Compound & Space group & Case & Method & Remark & Surface formation energy [J/m^2] \\
\hline
C40 TaSi2 & P6422 & (11-21) surface & r2SCAN+rVV10 & - & 2.37 \\
Fe7Ni3 & C2/m & (11-2) surface & r²SCAN & - & 2.30 \\
Tb2Co2In & Cmmm & (010) surface & r²SCAN & - & 1.12 \\
La2ZnSb4 & P-4m2 & (111) surface & r²SCAN & - & 0.62 \\
YAl3Cl12 & P3112 & (10-11) surface & r2SCAN+rVV10 & - & 0.15 \\
Fe3Ir5 & Cmmm & (021) surface & r²SCAN & - & 2.79 \\
Cu2ZnSiSe2S2 & P1 & (01-1) surface & r²SCAN & - & 0.45 \\
titanium phosphide (TiP) & Fm-3m & (100) surface & r²SCAN & - & 0.72 \\
Ca3Cu4Si4 & Immm & (114) surface & r²SCAN & - & 1.07 \\
MgIn2S4 & P4122 & (210) surface & r²SCAN & - & 0.58 \\
Rh4ZnSi2 & C2/m & (001) surface & r²SCAN & - & 1.51 \\
magnetoplumbite-type barium hexagallate & - & (10-10) surface & r2SCAN+rVV10 & - & 1.92 \\
Ba2Cu2S3 & C2/m & (10-1) surface & r²SCAN & - & 0.42 \\
MgTe & F-43m & (331) surface & r2SCAN+rVV10 & may be polar & 0.65 \\
Ag2TcCl6 & R-3 & (0001) surface & r2SCAN+rVV10 & - & 0.16 \\
Sc2ZnN & Cmcm & (041) surface & r²SCAN & - & 1.75 \\
Cr3IrN & Pm-3m & (111) surface & r²SCAN & - & 2.41 \\
Cs4NbO4 & I-4 & (100) surface & r2SCAN+rVV10 & - & 0.08 \\
BeGeAsP & Cc & (221) surface & r²SCAN & - & 1.08 \\
KSr3Nb4O12 & Im-3m & (411) surface & r²SCAN & - & 1.37 \\
YSb3Te6 & P21/m & (001) surface & r2SCAN+rVV10 & - & 0.29 \\
Ho5Tl2Sb2 & Cmce & (001) surface & r²SCAN & - & 1.03 \\
WC-type HfS & P-6m2 & (10-11) surface & r²SCAN & - & 1.76 \\
HoAu3Ga7 & R-3c & (10-11) surface & r2SCAN+rVV10 & - & 1.22 \\